Simulation summary

methylated amorphous SiO2 as a model for SiOCH, with 2.8 Si–CH3 nm⁻² and 1.4 OH nm⁻², reaction CF3COOH → C2HO2F3(CH3)* (in which the surface's Si-C bond parts, with what it took from the surface in brackets), surface cell area 1.45 nm², p = 10 Pa
functional: transition-state theory on ωB97M-V//r2SCAN+rVV10
remark: r2SCAN+rVV10 missed its lab check on sticking probabilities; one patch of a glass that a learned potential made; the slab may have a lower form; with estimated vibrations
log10 of the rate constant of the reaction from the adsorbed state in s⁻¹ (250 °C): -15.1